Calculated properties

Within HSE06 hybrid DFT, rambergite (MnS) (P = 1.5 GPa) (remark: not the ground state; doubtful) is found to have a calculated band gap of 1.70 eV.

Within M06, SiGe7 (P-4m2) (-3% uniaxial strain along [001]) is found to have a calculated band gap of 0.88 eV.

Within mBJ, InAl2Sb3 (Imm2) (strained +0.75% in shear between [010] and [100]) is found to have a calculated band gap of 1.40 eV.

Within PBEsol+DMFT, NbRu5NiAl5 (I-4m2) is found to have a calculated band gap of 0.00 eV.

C10H24Cu2N4O8 (P-1) (at 8 GPa) was studied in GW (G0W0@r2SCAN) (remark: not the ground state), where its calculated band gap equals 4.10 eV.

Bi3CuSiSe7 (P63) was studied in PBE0, where its calculated band gap equals 2.59 eV.

FeCo2Rh (I-4m2) (on the lattice of FeIr2Rh) was studied in HISS, where its calculated band gap equals 0.00 eV.

Within HSE06 hybrid DFT, SrCaPd2Al4Si2 (C2) is found to have a calculated band gap of 0.00 eV.

Within GW (G0W0@HSE06), CuNCO (Pm) is found to have a calculated band gap of 2.51 eV.

Within DFT-LDA, AlPO4 (P6_422) is found to have a calculated band gap of 5.51 eV. As measured, AlPO4 (phase not stated) has an optical gap of 8.1 eV.

SbSiSe (P4/nmm) was studied in HSE06 hybrid DFT, where its calculated band gap equals 0.00 eV.

Ta3NbO10 (P1) was studied in evGW0@r2SCAN, where its calculated band gap equals 4.67 eV.

MgIn2O4 (Cmce) was studied in DD-RSH-CAM, where its calculated band gap equals 3.06 eV.

Within HSE06 hybrid DFT, chalcopyrite CuGaTe2 (+3% strain along the [100] axis, no transverse cell relaxation) is found to have a calculated band gap of 1.18 eV. As measured, unstrained CuGaTe2 (chalcopyrite, I-42d) has a band gap of 1.23 eV.

MgZnSe2 (P-6m2) was studied in HSE03, where its calculated band gap equals 0.83 eV.

Within LDA (VWN), ZrPt2S4Se2 (P3m1) is found to have a calculated band gap of 0.25 eV.

AuCl3 (P21/c) (at 4 GPa) was studied in evGW0@PBEsol, where its calculated band gap equals 2.80 eV.

Within evGW@r2SCAN, CuGaP2Se6 (P-31c) is found to have a calculated band gap of 1.19 eV.

Within HSE06 hybrid DFT, Cs5AuCl4 (C2/m) is found to have a calculated band gap of 4.06 eV.

Within HSE06+D3(BJ), V2TiReS8 (Pmm2) (ordered, space group Pmm2, 57% unlike pairs) is found to have a calculated band gap of 0.00 eV.

Within HSE06+D3, GaAl2S3 (C2/m) is found to have a calculated band gap of 2.67 eV.

SbS2 (C2/m) was studied in B3PW91, where its calculated band gap equals 2.03 eV.

Within r2SCAN-L, Sc5PSe4 (I4/m) (+1.6% uniaxial strain along [100]) is found to have a calculated band gap of 0.00 eV.

Within HSE06 hybrid DFT, Sn2CdO3 (P2_1/m) is found to have a calculated band gap of 0.43 eV.